{"compound": "ScAgV2O7", "space_group": "C2", "method": "DD-r²SCANH", "calculated band gap [eV]": 4.0}
{"compound": "rhombohedral Cd6ZnS2Se5", "space_group": "R3m", "system": "under biaxial strain of -1.2% in the (0001) plane", "method": "DFT-HSE06", "calculated smallest direct gap [eV]": 1.589}